First-principles data

[DFT (PBEsol)] (100)-oriented Mn₂Sb surface (No. 129), 9.7 Å film (remark: not the ground state): electron work function = 4.26 eV
[DFT (PBE)] HfSiO4 (F-43m): formation energy per atom = -3.07 eV atom⁻¹; vs measured: HfSiO4 (hafnon (zircon structure), I41/amd): formation enthalpy = -2050.6 kJ/mol (298 K, drop solution calorimetry)
[DFT-LDA] (112̄0)-oriented ZnSiPAs surface (No. 160), 5.7 Å film: near-Fermi-level density of states (DOS, window half-width ≈ 0.2 eV) = 0.326 states/eV per atom
[DFT (PBEsol)] MgY₂NiAg (No. 65): near-Fermi-level density of states (DOS, window half-width ≈ 0.4 eV) = 0.754 states/eV per atom
[DFT (PBEsol)] Ti3CrCN3 (Cm), (010) surface, 7.5 Å film: net magnetic moment μ = 0.13 μ_B/atom
[HSE06@PBE] CO₂ (No. 46), P_O (site 2 of 3), 4.17% P: computed max. energy gap near EF = 3.117 eV, computed gap between the highest occupied and lowest unoccupied levels = 2.877 eV, cell spin magnetic moment = 1 μB, maximum spin magnetic moment on a single atom = 0.354 μB
[DFT (PBEsol)] (110)-oriented CoPd₂Ni surface (No. 25), 4.3 Å film: net magnetic moment μ = 0.81 μ_B/atom
[SevenNet-0 (machine-learned potential)] (112̄0)-oriented WC-type NbN surface, 4.4 Å film: surface energy γ = 2.12 J m-2
[r2SCAN meta-GGA] (111)-oriented Ru₂P surface (No. 225), 9.5 Å film: near-Fermi-level density of states (DOS, window half-width ≈ 0.2 eV) = 1.256 states/eV per atom
[PBE+D3] 4H-SnS2 (P63mc), sheet, 2 layers: valence band maximum below the vacuum level = 6.71 eV; vs measured: SnS2 (P-3m1): ionisation energy = 6.54 eV
[PBE0] (112̄0)-oriented KYF₄ surface (No. 166), 8.1 Å film: computed Eg = 8.98 eV
[PET-OMat-S (machine-learned potential)] HfZrS4 (P2/m) (remark: doubtful: it includes the strain energy of another functional's geometry): formation energy per atom = -1.55 eV atom⁻¹